Simulation summary

a C vacancy near the interface of SiO2 on 4H-SiC(11-20), 6.9 Å into the 4H-SiC from interface 1, at a site bonded to 4 Si / r2SCAN (remark: one site in one model; shallow levels aren't counted) / stable charge with the Fermi level at the VBM of 4H-SiC 2 e / stable charge with the Fermi level at the CBM of 4H-SiC -2 e